Computed values

Compound & Space group & System & Theory & Remark & Result \\
\hline
Y5Ru2O12 & C2/m & (100) surface, ending in Y over Y and 2 O & DFT-r2SCAN & - & local magnetic moment of the topmost Ru atoms 1.27 Bohr magnetons \\
(010)-oriented LaFe2Al8 surface & Pbam, No. 55 & terminated by Al over LaAl, Al, Al, Al, Fe, Fe, Al and 3 Al & DFT-r2SCAN & - & local magnetic moment of the topmost Fe atoms 1.41 Bohr magnetons \\
(20-1)-oriented FeCr2Te4 surface & C2/m, No. 12 & terminated by Te over Cr & DFT-r2SCAN & - & local magnetic moment of the topmost Cr atoms 3.36 Bohr magnetons; local magnetic moment of the topmost Fe atoms 3.32 Bohr magnetons \\
(101)-oriented NdFe2Si2 surface & I4/mmm, No. 139 & terminated by half a plane of Nd over Fe & DFT-r2SCAN & 4f moments left out & local magnetic moment of the topmost Fe atoms 2.57 Bohr magnetons \\
(20-1)-oriented TiV2Se4 surface & C2/m, No. 12 & terminated by Se over VSe & DFT-r2SCAN & - & local magnetic moment of the topmost V atoms 1.98 Bohr magnetons \\
(120)-oriented perovskite MnVO3 surface & Pnma, No. 62 & terminated by O (out of MnO2) over O, MnO (out of MnO2) and 2 V & DFT-r2SCAN & - & local magnetic moment of the topmost Mn atoms 3.88 Bohr magnetons; local magnetic moment of the topmost V atoms 0.29 Bohr magnetons \\
(10-11)-oriented Ti5Ga3 surface & P6_3/mcm, No. 193 & terminated by Ga over Ti and Ti & DFT-r2SCAN & - & local magnetic moment of the topmost Ti atoms 1.24 Bohr magnetons \\
(10-10)-oriented CrNb4S8 surface & P6_3/mmc, No. 194 & terminated by half a plane of Nb over 2 S, 2 S, CrNb2, 2 S, 2 S, 2 Nb and 2 S & DFT-r2SCAN & - & local magnetic moment of the topmost Cr atoms 2.63 Bohr magnetons \\